NbCoIrGa (F-43m) by r²SCAN -> average volume per atom 14.4 Å³ per atom
Sr2CeCu2S5 (C2/m) by r²SCAN -> average volume per atom 21.9 Å³ per atom